Pt3Cu4Au2 [C2/m]
functional: r²SCAN
electron occupation of the 5d subshell per platinum atom: 9.2
platinum 5d band centre (filled states only, Fermi level at zero): -2.92 eV
electron occupation of the 3d subshell per copper atom: 9.8
copper 3d band centre (filled states only, Fermi level at zero): -2.38 eV
electron occupation of the 5d subshell per gold atom: 9.7
gold 5d band centre (filled states only, Fermi level at zero): -4.73 eV

Ba$_{3}$Zn$_{4}$Al$_{2}$ [C2/m, No. 12]
functional: r²SCAN
ω$_{p}$: 3.04 eV
root-mean-square Fermi velocity: 4.15 ×10⁵ m/s
resistivity–mean free path product (ρλ): 23.5 ×10⁻¹⁶ Ω m²
min. plasma freq.: 1.93 eV
ω$_{p}$,max: 3.92 eV
product of resistivity and electron mean free path along the most favourable axis: 14.8 ×10⁻¹⁶ Ω m²

LiEuGe2 [Pnma]
functional: r²SCAN
elastic stiffness constant C$_{11}$: 65.4 GPa
elastic stiffness constant C$_{12}$: 24.3 GPa
elastic stiffness constant C$_{13}$: 25.7 GPa
elastic stiffness constant C$_{22}$: 135 GPa
elastic stiffness constant C$_{23}$: 23.9 GPa
elastic stiffness constant C$_{33}$: 90.4 GPa

Ba2BiScTi2O9 [Cmmm]
functional: r²SCAN
cell volume per atom: 12.9 Å^3/atom

Th$_{2}$Fe$_{2}$In [Cmmm, No. 65]
functional: r²SCAN
average Th Bader charge: 1.30 e
average Fe Bader charge: -0.85 e
average In Bader charge: -0.90 e

WCoNi4 [C2/m]
functional: r²SCAN
density of states at the Fermi level: 0.61 per eV per atom

La$_{2}$IrCuSn$_{4}$ [Amm2, No. 38]
functional: r²SCAN
volumetric mass density: 8.44 g cm⁻³

Ti$_{3}$MoSn$_{2}$ [Cmmm, No. 65]
functional: r²SCAN
ω$_{p}$: 2.56 eV
root-mean-square Fermi velocity: 2.93 ×10⁵ m/s
resistivity–mean free path product (ρλ): 23.7 ×10⁻¹⁶ Ω m²
min. plasma freq.: 2.34 eV
ω$_{p}$,max: 2.91 eV
product of resistivity and electron mean free path along the most favourable axis: 19.7 ×10⁻¹⁶ Ω m²

YTa$_{2}$Al$_{4}$ [I4/mmm, No. 139]
functional: r²SCAN
worst-axis ρ$_{0λ}$: 19.6 ×10⁻¹⁶ Ω m²

K$_{2}$PtS$_{15}$ [Cc, No. 9]
functional: r2SCAN+rVV10
electron effective mass m$_{e}$* at 12° from a: 2.0 m_0
effective mass of electrons at an angle of 12° to the normal of the ab plane: 3.7 m_0
electron effective mass along the b axis: 3.9 m_0

NH$_{4}$InCl$_{4}$ [I4$_{1}$/a, No. 88]
functional: r2SCAN+rVV10
conduction-band effective mass: 0.63 m_0

Ca$_{2}$Ni$_{2}$Rh [Immm, No. 71]
functional: r²SCAN
elastic stiffness constant C$_{44}$: 28.7 GPa
elastic stiffness constant C$_{55}$: 21.1 GPa
elastic stiffness constant C$_{66}$: 49.8 GPa